Compound & Symmetry & Functional & Remark & Alloy formation enthalpy from the Pnma parent compounds SnSe and PbSe [meV/atom] \\
\hline
Pb3SnSe4 & Cm & r2SCAN-L & doubtful: it includes the strain energy of another functional's geometry & 15.47 \\